At the AM05 level, ordered Rb0.75K0.25InSbH (R3m, rhombohedral) (remark: doubtful: it includes the strain energy of another functional's geometry) shows an excess enthalpy over a mechanical mixture of R3m KInSbH and R3m RbInSbH of 0.254 meV atom⁻¹.